Calculated properties

Compound & Case & Theory & Remark & Result \\
\hline
amorphous-phase LaAlO$_3$ & one Ar atom, at one cell's bottleneck, in a ring of 1 Al, 4 La and 5 O atoms, centred 1.65 Å from the nearest atom of the undisturbed glass, closest contact Ar to O 2.60 Å & transition-state theory on r²SCAN+rVV10 & not checked against measurements; a learned potential made the glass; bonds of the glass change; uncertain by an order of magnitude or more; a real film may be far more permeable & cell-specific log10 permeability (mol/(m s Pa), dilute gas, T = 25 °C) -58.8; cell-specific log10 permeability (mol/(m s Pa), dilute gas, T = 200 °C) -42.3; cell-specific log10 permeability (mol/(m s Pa), dilute gas, T = 400 °C) -34.0 \\
amorphous SiO2 of ordinary density, built by bond switching & one Cl2 molecule, at one cell's bottleneck, in a ring of 8 Si and 8 O atoms, centred 2.41 Å from the nearest atom of the undisturbed glass, closest contact Cl to O 2.65 Å & transition-state theory on r²SCAN+rVV10 & not checked against measurements; the glass is a bond-switching model; may hold only below about 10^4 Pa; uncertain by an order of magnitude or more; a real film may be far more permeable & cell-specific log10 permeability (mol/(m s Pa), dilute gas, T = 25 °C) -44.1 \\